Computed values

compound & symmetry & case & functional & remark & result \\
\hline
Ba$_4$Bi$_2$O & I4mm & - & r²SCAN+rVV10 & without LO-TO splitting & maximum zone-center phonon frequency (no LO-TO splitting) 217 cm-1 \\
Li$_3$TaO$_4$ & P2/c & valence-band holes & HSE06+SOC & - & absolute Seebeck coefficient S(T = 900 K) at doping level N = 1e+18 cm⁻³ 868 μV K⁻¹; absolute Seebeck coefficient S(T = 900 K) at doping level N = 1e+19 cm⁻³ 669 μV K⁻¹; absolute Seebeck coefficient S(T = 900 K) at doping level N = 1e+20 cm⁻³ 471 μV K⁻¹; absolute Seebeck coefficient S(T = 900 K) at doping level N = 1e+21 cm⁻³ 276 μV K⁻¹ \\
CdGaSbTe & R3m & - & r2SCAN meta-GGA & - & hole effective mass in the Fröhlich model 0.28 m_e; m$_e$* (Fröhlich model) 0.032 m_e \\
Lu2WO6 & P2/c & at 300 K & r2SCAN meta-GGA & - & grain-interior phonon thermal conductivity parallel to a at 100 nm grain size 3.3 W/m·K; b-axis κ$_{ph}$ within one 100 nm crystallite 3.4 W/m·K; phonon thermal conductivity in the c direction inside one 100 nm grain 3.2 W/m·K \\